formula; space group; functional; plasma energy ħω_p [eV]; rms electron group velocity at E_F [×10⁵ m/s]; ρλ [×10⁻¹⁶ Ω m²]; minimum plasma frequency [eV]; Drude plasma energy (maximum over directions) [eV]; best-axis ρλ [×10⁻¹⁶ Ω m²]
tetragonal Sr₃Mn₂O₅Cl₂; I4/mmm; r²SCAN+U; 1.97; 3.53; 54.3; 0.10; 2.41; 36.3